According to hybrid DFT (HSE06), BeB6C (space group C2/m) has a theoretical VBM–CBM gap of 1.4 eV.
At the a learned potential, on a structure that the potential relaxed and DFT didn't level, BaSr2GeN2 (space group P4/mbm) shows a MLIP-relaxed volume (no DFT relaxation) of 22.93 Å³/atom, an E$_f$ (MLIP energy and geometry, not DFT-relaxed) of -0.635 eV atom⁻¹ and a ΔE$_{MLIP}$ vs. competing phases (MLIP-relaxed, not DFT-relaxed) of 70 meV atom⁻¹.
According to a photodiode's simulation (drift-diffusion, with HSE06's gap and AMSET on r2SCAN's bands), Al$_{32}$O$_{47}$ (space group C2) (wavelength: 193, thickness: 2000, diameter: 50, bias: 3, gap: HSE06, bands: semilocal) has a bandwidth (BW) as a photodiode of 12.80 GHz, a bandwidth-efficiency product of 12.80 GHz and a saturation photocurrent density of 989.4 A/cm².
At the DFT (r2SCAN) level, KTlRe2O8 (space group P21) shows a formation energy from the elements of -1.8 eV atom⁻¹.
At the r2SCAN+rVV10 level, InGeSe$_3$ (space group R$\bar{3}$) shows a position of the strongest Raman peak above 50 cm⁻¹ of 155 1/cm, a Raman scattering efficiency of the strongest peak above 50 cm⁻¹ of 6145.1 10⁻⁹ per cm and steradian, a Raman efficiency summed over all non-longitudinal modes above 50 cm⁻¹ of 12300.5 10⁻⁹ per cm and steradian, an area of the most intense Raman band as a percentage of the total spectral area of 50 % and a maximum phonon frequency ω$_{max}$ at the Gamma point (no NAC) of 321 1/cm.
According to r2SCAN+rVV10, Ca$_3$Ge$_2$Cl$_{12}$ (space group C2/m) has a net magnetization of 0.0 μB per atom.
According to r2SCAN+rVV10, CaIn$_3$F$_8$ (space group Pm$\bar{3}$m) has a cell volume per atom of 14 Å³/atom.
According to DFT (r2SCAN), NdCrS$_3$ (space group Pnma) has an electron density-of-states effective mass of 0.53 m_0, a hole density-of-states effective mass of 0.72 m_0, a smallest splitting between the lowest and next conduction bands near the conduction band minimum of 0.40 eV, an effective electron mass m$_n$* in the direction of lowest mass of 0.36 m_0, a m*$_e$ along the heaviest axis of 0.82 m_0 and an energy of the lowest opposite-spin conduction state above the conduction band minimum of 0.00 eV.